{"compound": "gaseous Nb(CH3)4F", "method": "ωB97X-D3(BJ)", "total dipole moment [D]": 0.61}
{"compound": "α-cristobalite SiO2(101) with a single-silanol density of 4.9 nm⁻²", "system": "band of the umbrella of CH3 bonded to N (mixed with the antisymmetric deformation of CH3 bonded to N; 6 modes per cell) at the reacting site after the step La-O-H* + Hf(NMe2)4 → La-O-Hf(NMe2)3* + HNMe2 (earlier: LaCp3 binds at O-H and loses Cp as CpH, then H2O replaces the grafted group's Cp with OH, releasing CpH (twice)), 1.6 nm² per periodic cell", "method": "r2SCAN+rVV10", "remark": "such values missed their lab check in r2SCAN+rVV10; other bonds also changed, which the equation doesn't show; the product may have lower forms", "harmonic wavenumber of the lowest mode in the band [cm^-1]": 1423, "maximum harmonic wavenumber among the band's modes [cm^-1]": 1458}
{"compound": "AlSb (F-43m) with C on 6.25% of the Sb sites (1.1×10²¹ cm⁻³)", "system": "periodic array of neutral dopants, at the undoped r2SCAN+rVV10 lattice, no spin-orbit coupling", "method": "TASK on r2SCAN geometries", "remark": "the same calculation in HSE06 missed its lab check", "hole optical mass from rigid-band filling of the pure host to the same carrier concentration [m₀]": 0.435, "unscreened intraband plasma energy ħω_p of the dopant-free host with the Fermi level rigidly shifted to the same hole density [eV]": 1.84}
{"compound": "W(110) (clean surface)", "system": "ordered monolayer of the phosphonic acid C6H7O3P (R-PO(OH)2 → RPO3H* + ½ H2, R = phenyl)", "method": "rev-vdW-DF2", "remark": "this kind of calculation missed its lab check; at one density or more, a ring has leant over, and binds through its carbons; at one density or more, a proton has passed between the heads, so the equation gives their average form", "surface coverage that minimizes the energy per molecule (out of 3.54, 4.04 and 4.72) [molecules/nm²]": 4.04}
{"compound": "amorphous In-Ga-Zn-O (In:Ga:Zn = 1:3:6)", "system": "Zn atom (bonded to 4 O; 3.99 Å from the defect) at interstitial H (charge +1; as a hydroxyl; nearest metals Ga at 2.4 Å, Ga at 2.5 Å, Zn at 2.6 Å, Zn at 2.7 Å and Ga at 2.9 Å)", "method": "r²SCAN", "remark": "not checked against measurements; a learned potential made the glass; without the cell's charged background, about 0.2 eV higher per unit of positive charge; with the core hole its sign may differ", "initial-state Zn 1s core-level binding energy shift relative to the Zn average in the defect-free film [eV]": 0.12, "initial-state ΔBE(Zn 1s) vs. the same atom without the defect [eV]": 0.17}
{"compound": "amorphous In-Ga-Zn oxide (In:Ga:Zn = 2:1:3)", "system": "O atom (neighbours Zn at 1.87 Å (which has 3 O), In at 2.17 Å (6 O), In at 2.20 Å (5 O), In at 2.25 Å (5 O); 2.56 Å from the defect) at an O vacancy (charge +2; the missing O was bonded to 2 In, 1 Ga and 1 Zn; nearest metals In at 2.4 Å, In at 2.5 Å, Zn at 2.6 Å, Ga at 2.8 Å and Zn at 2.9 Å), 1 eV broadening, energy scale calibrated to ZnO's measured peak", "method": "r2SCAN with a full core hole", "remark": "such values missed their lab check; a learned potential made the glass", "O K-edge absorption threshold (taken at a cross-section of 0.25 Mb) [eV]": 532.09, "centre of gravity of the oxygen K-edge X-ray absorption spectrum over 528–548 eV [eV]": 538.51, "energy position of peak 1 of 3 in the O K-edge X-ray absorption near-edge structure [eV]": 533.5, "hν at the 2nd of 3 O K-edge absorption maxima [eV]": 536.7, "E_peak (O K-edge absorption, peak 3 of 3) [eV]": 540.7}
{"compound": "amorphous In-Ga-Zn-O (In:Ga:Zn = 2:3:1)", "system": "O atom (bonded to 2 In and 2 Ga; 3.59 Å from the defect) at interstitial H (charge -1; as a hydroxyl; nearest metals Ga at 2.4 Å, Zn at 2.6 Å, In at 2.8 Å, Ga at 3.0 Å and Ga at 3.1 Å)", "method": "r²SCAN", "remark": "not checked against measurements; a learned potential made the glass; metals trap two of the electrons, and in HSE06 such forms are almost never as stable as charge +1; includes a lasting rearrangement of the glass; without the cell's charged background, about 0.2 eV higher per unit of positive charge; with the core hole its sign may differ", "initial-state O 1s core-level binding energy shift relative to the O average in the defect-free film [eV]": 0.40, "initial-state ΔBE(O 1s) vs. the same atom without the defect [eV]": -0.05}
{"compound": "fluorinated ZnO(10-10) in the wurtzite structure, 11.9×10¹⁴ F/cm²", "system": "ligand transfer F* + SiH4 → H* + SiH3F, which hands H to a top Zn atom (originally bonded to 4 F and 1 O), 1.34 nm² slab cell", "method": "HSE06-D3(BJ)//r2SCAN+rVV10", "remark": "not checked against measurements; the surface is metastable, as it has a lower form", "E_ads of the reactant prior to reaction (more negative = stronger binding) [eV]": -0.34, "ΔE_rxn (separated reactants → separated products) [eV]": 0.24, "E(adsorbed products) − E(separated reactants) [eV]": -0.40, "desorption energy of the volatile product [eV]": 0.64, "reaction energy from the separated reactants to the separated products, in the surface's lowest form found [eV]": -0.09}
{"compound": "Hf(NEtMe)4 adsorbed on bare hexagonal La2O3(0001)", "system": "adsorbed without dissociation, 0.83/nm²", "method": "r2SCAN+rVV10", "shortest bond from adsorbate N to surface La [Å]": 2.78, "shortest bond from adsorbate Hf to surface O [Å]": 2.10, "largest Hf-N bond length change upon adsorption [Å]": 0.115, "largest C-N bond length change upon adsorption [Å]": 0.022, "largest C-H bond length change upon adsorption [Å]": -0.013}
{"compound": "V_O in a-In-Ga-O (In:Ga = 1:1)", "system": "180-atom model no. 2", "method": "HISS + transition-state theory with r2SCAN prefactors", "remark": "a learned potential made the glass; not checked against measurements; corrected for the glass's own relaxation", "log10(D [cm²/s]) (q = +2, T = 100 °C)": -21.6, "log10(D [cm²/s]) (q = +2, T = 200 °C)": -16.9, "log10(D [cm²/s]) (q = +2, T = 300 °C)": -13.9, "log10(D [cm²/s]) (q = +2, T = 400 °C)": -11.8}
{"compound": "hydroxyl-covered monoclinic HfO2(-111) with OH densities of 2.3 nm⁻² (terminal) and 2.3 nm⁻² (bridging)", "system": "C atom (in C5H12CuSi; bonded to 2 H, C and Cu) of the adsorbed product of the step O-H* + Cu(hfac)(vtms) → O-Cu(vtms)* + Hhfac (vtms = vinyltrimethylsilane), θ = 0.76 nm⁻²", "method": "PBEsol ΔSCF on r2SCAN+rVV10 geometries", "remark": "not checked against measurements; the product may have lower forms", "core-level C 1s binding-energy shift (relative to C bonded to 2 H, C and Cu in gaseous Cu(hfac)(vtms)) [eV]": -0.84}
{"compound": "Ga dangling bond (backed by three N) with added NH2 near the interface of Al2O3 on Al0.25Ga0.75N(0001)", "system": "in the Al0.25Ga0.75N, 0.8 Å away from interface 1 with Al2O3, gallium face (0001)", "method": "TASK", "remark": "one site in one model; shallow levels aren't counted; a lower structure may be missing; the passivant also bonds to other atoms; its depth differs with its charge", "preferred charge state in the p-type limit (Fermi level at the Al0.25Ga0.75N VBM) [e]": 1, "q(E_F = E_CBM), Al0.25Ga0.75N [e]": 0.00}
{"compound": "WH4(O)···SiH3Cl product complex formed by gas-phase ligand exchange between WH3(O)Cl and SiH4", "system": "calculated as a singlet", "method": "PW6B95-D3(BJ)//ωB97X-D3(BJ) (ωB97X-V for some structures)", "remark": "not checked against measurements", "H(298 K) − ΣH(free reactants, 298 K) [kJ/mol]": 12.9}
{"compound": "alpha-quartz GeO2", "space_group": "P3121", "system": "Al on Ge's site next to interstitial H, charge +1, spin 1/2, about C1 symmetry, nucleus: Al with 4 O at 1.69 to 1.82 Å, part of the defect, 1.82 Å from the atom with the most spin", "method": "DD-PBE0 on HSE06 geometries", "remark": "HSE06, which gave the structure, may spread the hole too far; the isotropic part lacks core polarization", "isotropic component of the aluminum-27 hyperfine interaction [MHz]": -28.3, "²⁷Al anisotropic hyperfine constant b (A∥ = a + 2b) [MHz]": 1.23}
{"compound": "α-Al2O3", "space_group": "R-3c", "system": "complex formed by a vacancy on the oxygen sublattice and hafnium replacing aluminum, charge -2, spin 1/2, about C1 symmetry, nucleus: Al with 3 O at 1.78 to 1.88 Å, 2.57 Å from the atom with the most spin", "method": "DD-PBE0 on HSE06 geometries", "quadrupole coupling constant C_Q(²⁷Al) [MHz]": -15.3, "net spin within the atom's Voronoi cell [electrons]": 0.052}
{"compound": "Si(100)-2×1 saturated with coadsorbed OH and H (one pair per dimer, all OH on one side of the row)", "system": "reaction O-H* + O-SiH3* → (O)2SiH2* + H2 (later ligand exchange; following O-H* + SiH3(NiPr2) → O-SiH3* + HNiPr2; the grafted Si is bonded to one O of the surface), A_cell = 1.18 nm²", "method": "transition-state theory on RPBE//r2SCAN+rVV10", "remark": "r2SCAN+rVV10 missed its lab check on barriers; may be largely strain", "log10 of the first-order rate constant for barrier crossing in 1/s at 100 °C": -10.9, "log10 of the first-order rate constant for barrier crossing in 1/s at 200 °C": -6.3, "log10 of the first-order rate constant for barrier crossing in 1/s at 300 °C": -3.3, "log10 of the first-order rate constant for barrier crossing in 1/s at 400 °C": -1.1}
{"compound": "the reaction Co(iPr-dad)2* → Co(CH3CH(CH3)NCHCNCH(CH3)CH3)(iPr-dad)* + H* on Co/Si-terminated CoSi(100) precovered with 2.6 CH3 per nm²", "system": "1.56 nm² cell, iPr-dad: 1,4-diisopropyl-1,4-diazabutadiene", "method": "r2SCAN+rVV10//rev-vdW-DF2", "remark": "the same calculation in rev-vdW-DF2 missed its lab check on clean surfaces' barriers; the energy of spin polarization is rev-vdW-DF2's; the slab's lower magnetic state isn't used", "transition-state energy relative to that on the clean surface, both referenced to the gas phase [eV]": 0.39}
{"compound": "Zn/Ge co-substituted AlN in the layered hexagonal phase, kept flat, with cation-site fractions of 25% and 25%, respectively", "system": "unstressed, disorder represented by a single Al24Zn12Ge12N48 quasirandom cell", "method": "r2SCAN+rVV10", "remark": "not checked against measurements", "energy relative to the wurtzite phase [meV per formula unit]": 377.2}
{"compound": "Sb-for-Si substitution at a Si dangling bond with three N back-bonds near the interface of Si3N4 on polar Al0.25Ga0.75N surfaces", "system": "amorphous Si3N4 on Al0.25Ga0.75N(000-1) (N face), interface no. 2, 5.1 Å from the interface into the Si3N4", "method": "HSE", "remark": "one site in one model; this method missed its lab check", "Fermi contact coupling of 121Sb at the atom carrying the most spin, charge state -1 [MHz]": -154.6}
{"compound": "IrAl", "space_group": "Pm-3m", "system": "lanthanum replacing aluminum", "method": "PBEsol on r2SCAN geometries", "remark": "not checked against measurements", "La impurity formation energy, referenced to bulk La and bulk Al [eV]": 4.04}
{"compound": "aqueous [Mo(C6H4O2)(H2O)4]⁺", "system": "octahedral, quartet, ligand bound by 2 phenolic O; ligand, in any protonation state: catecholate", "method": "B3LYP-D4/C-PCM with no outer waters", "remark": "a structure keeps a stray imaginary mode", "d(Mo–O_phenolic) [Å]": 2.034, "min. Mo–water bond length [Å]": 2.175, "maximum Mo–O(water) bond length [Å]": 2.219}
{"compound": "molybdenum (110) (clean starting surface, added fluorine coverage 7.2 nm⁻²)", "system": "recoil ejection of MoF from the surface, MoF incl. shared ligands, outward surface-normal kick, 10 Mo-Mo, 1 Mo-F, 2 F-Mo surface bonds, Mo 1.40 Å below the top atom, 0.84 nm² cell, 0 K", "method": "r²SCAN", "remark": "this method missed its lab check on differences between elements' cohesive energies", "unrelaxed removal energy of neutral MoF (all atoms fixed) [eV]": 8.63}
{"compound": "ZnO (wurtzite), Y content 12.5% of cation sites, compensating cation vacancies 6.25% of cation sites", "system": "unstressed, disorder represented by a single Zn39Y6O48 quasirandom cell", "method": "HSE", "remark": "this method missed its lab check", "theoretical band gap (counting any defect levels) [eV]": 2.4}
{"compound": "a single Sn adatom on Ni(111)", "method": "transition-state theory on r2SCAN+rVV10 with RPBE's prefactor", "remark": "this method missed its lab check on barriers; only a scale, as the barrier is under 3 kT", "per-path rate constant for hopping in the lowest-barrier direction at 25 °C [s⁻¹]": 7.1e+10, "per-path rate constant for hopping in the lowest-barrier direction at 100 °C [s⁻¹]": 1.2e+11, "per-path rate constant for hopping in the lowest-barrier direction at 250 °C [s⁻¹]": 2.3e+11, "per-path rate constant for hopping in the lowest-barrier direction at 400 °C [s⁻¹]": 3.3e+11}
{"compound": "ZnSe (F-43m) with N on 3.12% of the Se sites (6.9×10²⁰ cm⁻³)", "system": "periodic array of neutral dopants, at the undoped r2SCAN lattice, no spin-orbit coupling", "method": "LAK on r2SCAN geometries", "remark": "not checked against measurements", "distance of E_F below the VB edge (undoped host, equal number of holes, jellium countercharge) [eV]": 0.140}
{"compound": "dissociation of adsorbed N2O into adsorbed NO and N on Cl-precovered Rh(111) (6.0 Cl atoms per nm²)", "system": "slab cell with a surface area of 1.01 nm²", "method": "r2SCAN+rVV10//rev-vdW-DF2", "remark": "not checked against measurements; the slab's lower magnetic state isn't used", "ΔE_rxn (species adsorbed separately) [eV]": -1.10}
{"compound": "polar o-phase (Pca21) Hf0.5Zr0.5O2 (100) film with 6 layers of metal ions and vacuum on both sides", "system": "polarization along c, layer-ordered Hf/Zr, 1×2 surface cell, clean faces, 1 Mg on Hf sites and 1 O vacancy per 51 Å², dopants in the surface cation layer on the side whose vacuum level was lower in the undoped film", "method": "r2SCAN on r2SCAN+rVV10 geometries", "remark": "not checked against measurements", "energy of solution of Mg from B1 MgO, releasing monoclinic HfO2 [eV per Mg]": 0.206, "doping-induced change in the work function difference between faces (initially higher vacuum-level face minus initially lower) [eV]": 0.08}
{"compound": "gaseous Mg(NHMe)(NEtMe)", "system": "name: (ethylmethylamido)(methylamido)magnesium", "method": "G0W0@ωB97X-D3(BJ)//ωB97X-D3(BJ)", "remark": "not checked against measurements", "binding energy of the occupied level numbered 2 from the HOMO, degenerate sets counted once [eV]": 8.1, "binding energy of the occupied level numbered 3 from the HOMO, degenerate sets counted once [eV]": 10.6, "binding energy of the occupied level numbered 4 from the HOMO, degenerate sets counted once [eV]": 11.4, "binding energy of the occupied level numbered 5 from the HOMO, degenerate sets counted once [eV]": 12.3, "binding energy of the occupied level numbered 6 from the HOMO, degenerate sets counted once [eV]": 12.7, "binding energy of the occupied level numbered 7 from the HOMO, degenerate sets counted once [eV]": 13.5}
{"compound": "ScF3(100) (5-fold-coordinated site)", "system": "reaction Sc* + F* + CF3COOH(g) → Sc(CF3COO)* + HF(g) at a top Sc atom (originally bonded to 5 F), 1.62 nm² slab cell", "method": "HSE06-D3(BJ)//r2SCAN+rVV10", "remark": "not checked against measurements; includes a rearrangement of the surface", "reaction energy of ligand uptake [eV]": -0.74}
{"compound": "elementary step Al(CH3CH(CH2)CH3)2* + ZrF4* → Al(CH3CH(CH2)CH3)2F* + ZrF3* over the Al-terminated D023 ZrAl3(110) slab", "method": "rev-vdW-DF2", "remark": "the saddle has no imaginary mode on a rigid slab", "Zr-F separation at the saddle point for the dissociating bond [Å]": 2.78, "Al-F bond length in the transition state (forming bond) [Å]": 1.97, "net Bader charge on the adsorbate in the activated complex [e]": -1.24, "zero-point vibrational energy correction to the forward reaction barrier [eV]": -0.03}
{"compound": "gas-phase protolysis Pt(CH3)2(cod) + PH3 → Pt(CH3)(PH2)(cod) + CH4", "system": "cod: 1,5-cyclooctadiene", "method": "ωB97X-D3(BJ)", "interatomic distance R(Pt-P) of the newly created bond in the first product [Å]": 2.31, "Mayer bond order of the first product's new platinum–phosphorus bond": 0.99, "q_Hirshfeld(Pt) in product 1 [e]": 0.31, "length of the newly formed H–C bond in the second product [Å]": 1.10, "Mayer bond order of the new H-C bond in the second product": 1.00}
{"compound": "ZrB2", "space_group": "P6/mmm", "system": "indium replacing boron", "method": "r²SCAN", "net Bader charge of indium [e]": -0.54, "In magnetic moment [μB]": 0, "Ω_rel [Å³]": 18.9, "nearest In–B separation [Å]": 2.11, "nearest In–Zr separation [Å]": 2.68}